First-principles data

We ran DFT-r2SCAN on La3InGa2 [P4/mmm] and found that its interband ε2 (3 eV) is 10 and its interband ε2 (5 eV) is 6.7.
When GaPt$_6$Pd$_5$ [Immm] is calculated with DFT-r2SCAN, the interband ε2 (3 eV) is 11 and the interband ε2 (5 eV) is 4.8.
We ran DFT-r2SCAN on Al$_5$Pt$_2$Ca [Immm] and found that its interband ε2 (3 eV) is 13 and its interband ε2 (5 eV) is 6.8.
We ran r2SCAN+rVV10 on AgSb$_5$ [Cmmm] and found that its interband ε2 (3 eV) is 6.1 and its interband ε2 (5 eV) is 2.8.
We ran DFT-r2SCAN on SnPd$_5$Sc [P4/mmm] and found that its interband ε2 (3 eV) is 16 and its interband ε2 (5 eV) is 7.7.
We ran DFT-r2SCAN on Zr2Ru6B [Fm-3m] and found that its interband ε2 (3 eV) is 24 and its interband ε2 (5 eV) is 12.
When Fe$_2$MgP$_2$ [I4/mmm] is calculated with DFT-r2SCAN, the interband ε2 (0.5 eV) is 49, the interband ε2 (0.75 eV) is 32, the interband ε2 (1 eV) is 21, the interband ε2 (1.25 eV) is 17, the interband ε2 (1.5 eV) is 19 and the interband ε2 (2 eV) is 15.
When InZn$_2$Hf [P4/mmm] is calculated with DFT-r2SCAN, the interband ε2 (0.5 eV) is 17, the interband ε2 (0.75 eV) is 18, the interband ε2 (1 eV) is 18, the interband ε2 (1.25 eV) is 19, the interband ε2 (1.5 eV) is 17 and the interband ε2 (2 eV) is 23.
When AlSr$_2$O$_4$ [I4/mmm] is calculated with DFT-r2SCAN, the interband ε2 (0.5 eV) is 14, the interband ε2 (0.75 eV) is 3.7, the interband ε2 (1 eV) is 2.0, the interband ε2 (1.25 eV) is 2.1, the interband ε2 (1.5 eV) is 3.7 and the interband ε2 (2 eV) is 1.7.
We ran DFT-r2SCAN on Pt$_4$Ca$_3$Ge$_4$ [Immm] and found that its interband ε2 (0.5 eV) is 40, its interband ε2 (0.75 eV) is 30, its interband ε2 (1 eV) is 18, its interband ε2 (1.25 eV) is 15, its interband ε2 (1.5 eV) is 14 and its interband ε2 (2 eV) is 15.
When GaNaGeTe$_3$ [Cmcm] is calculated with r2SCAN+rVV10, the interband ε2 (0.5 eV) is 0.58, the interband ε2 (0.75 eV) is 3.4, the interband ε2 (1 eV) is 2.6, the interband ε2 (1.25 eV) is 2.4, the interband ε2 (1.5 eV) is 2.4 and the interband ε2 (2 eV) is 7.6.
When CuSr$_2$AsP [Pmmn] is calculated with r2SCAN+rVV10, the interband ε2 (3 eV) is 9.2 and the interband ε2 (5 eV) is 6.7.